Calculated properties

| compound | system | method | remark | result |
|---|---|---|---|---|
| non-crystalline SiOₓ of composition x = 1.75 (Si40O70 cell) | reaction Si-Si + NH3 → Si-NH2 + H-Si of one molecule with one Si-Si bond, attack at Si bearing 3 O and 1 Si, leaving Si bearing 3 O and 1 Si at 107°, 110° and 112° to the reacting bond, one 2.37 Å bond chosen for low transition-state energy | transition-state theory on r2SCAN+rVV10 | not checked against measurements; the glass is a bond-switching model; no tunnelling or back reaction | log10 of the prefactor in s⁻¹ (including the zero-point term, 25 °C) 13.8; log10 of the rate constant in s⁻¹ (once the molecule is beside the bond, 400 °C) -2.0; log10 of the rate per bond in s⁻¹ (in equilibrium with the gas at 1 bar, 400 °C) -5.1; log10 of the prefactor in s⁻¹ (including the zero-point term, 400 °C) 13.0; log10 of the rate constant in s⁻¹ (once the molecule is beside the bond, 900 °C) 4.1; log10 of the rate per bond in s⁻¹ (in equilibrium with the gas at 1 bar, 900 °C) -0.6 |
| Si40C44H60 model of a-SiC:H at 42 at% H | reaction Si-Si + H2S → Si-SH + H-Si of one molecule with one Si-Si bond, at one 2.39 Å bond picked for a low product, with the attacked Si bonded to 2 C and 2 Si, and the leaving Si to 1 H, 2 C and 1 Si at angles of 98°, 116° and 116° to the bond | transition-state theory on r2SCAN+rVV10 | not checked against measurements; the glass is a bond-switching model; other bonds change too; no tunnelling or back reaction | log10 of the prefactor in s⁻¹ (including the zero-point term, 25 °C) 14.2; log10 of the rate constant in s⁻¹ (once the molecule is beside the bond, 400 °C) 1.5; log10 of the rate per bond in s⁻¹ (in equilibrium with the gas at 1 bar, 400 °C) -9.2; log10 of the prefactor in s⁻¹ (including the zero-point term, 400 °C) 13.4; log10 of the rate constant in s⁻¹ (once the molecule is beside the bond, 900 °C) 6.3; log10 of the rate per bond in s⁻¹ (in equilibrium with the gas at 1 bar, 900 °C) -2.9 |
| amorphous SiO2 (low density) | reaction Si-O + HCl → Si-Cl + H-O of one molecule with one Si-O bond, attack on the Si of an SiO4 unit at one 1.62 Å bond chosen for a low saddle point, leaving O shared by 2 Si with a bridging angle of 123° | transition-state theory on r2SCAN+rVV10 | not checked against measurements; the glass is a bond-switching model; the attacked bond doesn't fully break; no tunnelling or back reaction | log10 of the prefactor in s⁻¹ (including the zero-point term, 900 °C) 11.6 |
| H-containing amorphous SiOCN (11 at.% H, simulated as Si40O40N18C10H14) | reaction Si-O + HBr → Si-Br + H-O of one molecule with one Si-O bond, attack on the Si of an SiO4 unit at one 1.63 Å bond chosen for a low saddle point, leaving O shared by 2 Si with a bridging angle of 144° | transition-state theory on r2SCAN+rVV10 | not checked against measurements; the glass is a bond-switching model; rough, as the saddle's unstable mode wasn't resolved; no tunnelling or back reaction | log10 of the prefactor in s⁻¹ (including the zero-point term, 900 °C) 11.2 |
| organosilicate glass (SiCOH) in porous form (methyl:Si = 2:3, cell formula Si27C18O45H54) | reaction Si-CH3 + H2S → Si-SH + CH4 of one molecule with one Si-CH3 bond, at one 1.84 Å bond picked as typical, with the attacked Si bonded to O at 1.62, O at 1.62, O at 1.64 and C at 1.84 Å, and the leaving C to H at 1.09, H at 1.09, H at 1.10 and Si at 1.84 Å at angles of 111°, 111° and 111° to the bond | transition-state theory on r2SCAN+rVV10 | not checked against measurements; the glass is a bond-switching model; no tunnelling or back reaction | log10 of the prefactor in s⁻¹ (including the zero-point term, 25 °C) 11.9; log10 of the rate constant in s⁻¹ (once the molecule is beside the bond, 400 °C) -7.7; log10 of the rate per bond in s⁻¹ (in equilibrium with the gas at 1 bar, 400 °C) -11.8; log10 of the prefactor in s⁻¹ (including the zero-point term, 400 °C) 11.4; log10 of the rate constant in s⁻¹ (once the molecule is beside the bond, 900 °C) 0.3; log10 of the rate per bond in s⁻¹ (in equilibrium with the gas at 1 bar, 900 °C) -4.5 |